crystal; symmetry; system; theory; result
CuIn4GaS8; F-43m; +2% (111) biaxial strain; PET-OMAD-S (machine-learned potential); "strain energy Es 6.932 meV atom⁻¹; mean in-plane stress (negative in compression) 2.614 GPa"
MgSnZn2O4; C2/m; -; SevenNet-0 (machine-learned potential); V/N 12.2 A^3/atom